r2SCAN meta-GGA run on Zn2InAlAs2S2 (space group P21), (100) surface finished: γ_surf = 0.4 J m-2
r2SCAN meta-GGA run on MgHf2TiN4 (space group P3_121, No. 152), interstitial hydrogen atom finished: binding energy (BE) of one additional H atom = -1.81 eV, volume occupied by a single inserted H atom = 4.0 Å3, change in total magnetization of the cell upon insertion of one H atom = 0.00 μ_B
the study of doping limits (r2SCAN, against HSE06's band edges) run on Sr2SnSe3 (space group P-3m1, No. 164) finished: p-type Fermi level limit above Ev = 0.22 eV, n-type pinning energy below the CBM = 0.69 eV, larger of the n-type and p-type doping limits = 0.69 eV
r2SCAN meta-GGA run on (010)-oriented Ti10O19 surface (space group C2/m, No. 12) finished: electron work function = 4.1 eV